Simulation summary

Within r2SCAN, defect chalcopyrite CdIn2Te4 (space group I-4) (at 3 GPa) is found to have a change in volume of -8.823 %. Ti4SnGeAs2Te4 (space group I-42m) (under 3 GPa) was studied in r²SCAN+D3(BJ), where its change in volume equals -2.920 %. MoBr6 (space group P-31m) (under 3 GPa) was studied in r²SCAN+D3(BJ), where its change in volume equals -11.20 %. B2NP (space group P3m1) (under 8 GPa) was studied in HSE06, where its change in volume equals -3.183 %. Within r2SCAN, magnesium boron nitride (Mg3BN3) (space group P6_3/m) (under 6 GPa) is found to have a change in volume of -3.753 %. Within r2SCAN, In5NAs3Sb (space group R3m) (under 0.5 GPa) is found to have a change in volume of -0.839 %. Within r2SCAN, B3N2P (space group I-4m2) (at 10 GPa) is found to have a change in volume of -3.349 %. Within r2SCAN, Sc2In2AlN5 (space group R3m) (at 2 GPa) is found to have a change in volume of -0.924 %. Within r2SCAN, Fe7Al2 (space group P-3m1) (at 9 GPa) is found to have a change in volume of -4.885 %. CO2 (space group P42/mnm) (at 2 GPa) was studied in HSE06+D3 (remark: doubtful: two programs disagree under rVV10), where its change in volume equals -14.83 %. Within HSE06, BeZn3O4 (space group I-42m) (under 7.5 GPa) is found to have a change in volume of -4.154 %. Cd5S4Se (space group R3m) (at 4 GPa) was studied in HSE06, where its change in volume equals -5.910 %. PbZnSSe (space group P6_3mc) (under 1 GPa) was studied in r²SCAN+rVV10, where its change in volume equals -2.116 %. Within r2SCAN, Sc2AuIn (space group P4/mmm) (under 2 GPa) is found to have a change in volume of -2.151 %. CdZn3SeTe3 (space group R3m) (at 8 GPa) was studied in r2SCAN, where its change in volume equals -11.41 %. Ga3PSb2 (space group I-4m2) (under 1.5 GPa) was studied in r2SCAN, where its change in volume equals -2.276 %. Within r2SCAN, In2AlAs2Sb (space group I-4m2) (at 1.5 GPa) is found to have a change in volume of -2.480 %. TiPt2S2Se4 (space group P3m1) (under 1 GPa) was studied in r²SCAN+D3(BJ), where its change in volume equals -3.138 %. Within HSE06, Na3In3SeS5 (space group P31m) (under 1 GPa) is found to have a change in volume of -1.934 %. chalcopyrite magnesium silicon nitride (under 5 GPa) was studied in r2SCAN, where its change in volume equals -2.482 %. Within r2SCAN, Sr2Cr3As2O2 (space group I-4m2) (under 12 GPa) is found to have a change in volume of -11.47 %. FeCuN (space group P4/nmm) (under 8 GPa) was studied in r2SCAN, where its change in volume equals -4.630 %. Within r2SCAN, Fr2WOCl5 (space group I4mm) (under 8 GPa) is found to have a change in volume of -24.68 %. LaPbSbO6 (space group P312) (under 5 GPa) was studied in r2SCAN, where its change in volume equals -3.716 %. Within r2SCAN, Au5Sn (space group R32) (at 5 GPa) is found to have a change in volume of -3.403 %. NbWRu6Si4 (space group I4/mmm) (under 4 GPa) was studied in PBEsol, where its change in volume equals -1.351 %. Within r2SCAN, 3R-silver aluminate (under 6 GPa) is found to have a change in volume of -3.176 %. Within r2SCAN, Cd4Zn2Se5Te (space group P3m1) (under 1.5 GPa) is found to have a change in volume of -2.703 %. SrBi2O6 (space group P-31m) (under 9 GPa) was studied in r2SCAN, where its change in volume equals -9.416 %. GaAl2As3 (space group I-4m2) (under 3 GPa) was studied in r2SCAN, where its change in volume equals -3.612 %. MoCl6 (space group P-31m) (under 2 GPa) was studied in HSE06+D3, where its change in volume equals -14.74 %. Within HSE06, stannite copper cadmium tin sulfide (under 3 GPa) is found to have a change in volume of -4.011 %.